Calculated properties

* IrBr2Cl6 in C2/c: r2SCAN+rVV10 formation energy per atom -0.37 eV per atom
* cubic MnNiRhGa in F4̄3m: r2SCAN + SOC spin contribution to the magnetization 1.11 T
* cubic Sr₂MnAlO₆ in Fm3̄m: r2SCAN+U highest NQR transition frequency for O 1.08 MHz
* tetragonal Nb₅Pd₄As₄ in I4/m: r2SCAN real part of the dielectric function at 633 nm 4.3, imaginary part of the dielectric function at 633 nm 20
* tetragonal KAc₂AlO₅ in I4/mcm: r2SCAN shifted to the HSE06 gap refractive index perpendicular to the c axis at 589 nm 1.92, refractive index for 589 nm light polarised parallel to the c-axis 1.86
* hexagonal CaAg₃Ga₂ in P6/mmm: r2SCAN electric field gradient Vzz at Ca 0.67 ×10²¹ V/m², ηQ(Ca) 0.00, Ca NQCC (absolute value) 0.664 MHz, highest NQR transition frequency for Ca 0.142 MHz, electric field gradient Vzz at Ag 3.85 ×10²¹ V/m², ηQ(Ag) 0.54
* YPdSn in Pnma: r2SCAN ρλ along the worst axis 26.5 ×10⁻¹⁶ Ω m²
* monoclinic Ba₄Sr₅Zn₂ in P2/m: r2SCAN N_5d(EF) of Ba in states/(eV·Ba atom) 0.74, N_4d(EF) of Sr in states/(eV·Sr atom) 0.51, N_3d(EF) of Zn in states/(eV·Zn atom) 0.003